YPdCd (F-43m, No. 216); r2SCAN; νH: 0.384; longitudinal wave velocity of the polycrystalline aggregate: 3.811 km s⁻¹; S-wave velocity of the polycrystalline material: 1.654 km s⁻¹; elastic Debye temperature θD: 192.0 K